Simulation summary

According to r²SCAN, an extra O atom in amorphous Ti42Si8N50 (mean over cells, at the most stable site) (remark: a most stable site has a host atom moved to another place, and a lower one may have been missed; a learned potential made the glass) has an O coordination number of 2.7. According to PBEsol ΔSCF on HSE06 geometries, an O atom (bonded to 3 Si at 1.74 to 1.97 Å; 2.3 Å from the defect's centre; 1.4 Å into the amorphous SiO2 from the interface at the N face (000-1) of GaN) at an O vacancy (charge 0; 2.7 Å into the amorphous SiO2 from the interface at the N face (000-1) of GaN) in a stack of SiO$_{2}$ on polar-face GaN (remark: atoms' shifts narrowly missed their lab check; one small model of the interface) has an O 1s chemical shift from the average binding energy in the bulk-like region of the amorphous SiO$_{2}$ in the absence of the defect of 0.90 eV, an O 1s core-level shift in the initial-state approximation, relative to the average for atoms inside the amorphous SiO$_{2}$ in the absence of the defect of 1.96 eV and a screening contribution to the O 1s binding-energy shift with respect to the average inside the a-SiO$_{2}$ without the defect of -1.06 eV.